Calculated properties

When the (100) surface plane of xenotime-type LuAsO₄ (outermost layer O, subsurface LuAsO₂) is calculated with DFT (r2SCAN), the outer atoms move out from slab middle (O) is -0.01 Å. When S vacancy in Cu2CdGeTe2S2 in C2 (in the growth that favours it most) is calculated with r2SCAN with HSE06 band edges (remark: further charges may be stable), the formation energy with Fermi level at valence band top (charge 0) is 1.23 eV. We ran DFT (r2SCAN) on the (100) surface plane of orthorhombic TaMo₃B₂C₂ in Amm2, no. 38 (outermost layer Mo₂BC, subsurface TaMoBC) and found that its work function is 4.28 eV. We ran DFT (r2SCAN) on the (110) surface plane of monoclinic KHoP₄O₁₂ in C2/c, no. 15 (outermost layer O, subsurface Ho, from the bulk band edges) (remark: 4f levels left out) and found that its electron affinity is 1.08 eV. When the (100) surface plane of orthorhombic Hf₃Ga₂Sb in Pbcm, no. 57 (outermost layer Sb, subsurface Hf) is calculated with DFT (r2SCAN), the work function is 4.07 eV. When rhombohedral Ac₂SnI₂ in R3̄m, no. 166 is calculated with r2SCAN+rVV10, the nearest neighbours (Ac–Sn) is 3.33 Å and the nearest neighbours (Ac–I) is 3.44 Å. When substitutional F on the Te site (FTe) in monoclinic AgInTeS in Cc, no. 9 is calculated with hybrid DFT (HSE06), the transition level above valence band (+1/0) is 1.14 eV and the transition level below conduction band (+1/0) is 0.01 eV. When the (101̄1) surface plane of 1:2 ordered perovskite Ba₃NiNb₂O₉ (outermost layer half a plane of NiO₂, subsurface BaO, from the bulk band edges) is calculated with hybrid DFT (HSE06), the ionization energy is 6.26 eV. We ran r2SCAN+rVV10 on a disordered solid solution of MoS₁.₇₇₁Se₀.₂₂₉ in R3m, no. 160 and found that its volume is 18.4 Å³/atom. We ran hybrid DFT (HSE06) on the (100) surface plane of tetragonal MgTe in P4₂/mnm, no. 136 (outermost layer Mg, subsurface Te, from the bulk band edges) and found that its electron affinity is 3.33 eV. We ran hybrid DFT (HSE06) on a disordered solid solution of Bi₂O₂.₆₂₅S₀.₃₇₅ in P2₁/c, no. 14 (remark: The cell didn't keep the structure that is given, since its atoms moved up to 1.0 Å from their sites, so its values are those of a distorted form) and found that its computed band gap is 2.55 eV. When interstitial H in Ba2CaF6 in Immm is calculated with r2SCAN with HSE06 band edges, the transition level above valence band (+1/-1) is 5.73 eV and the transition level below conduction band (+1/-1) is 2.93 eV.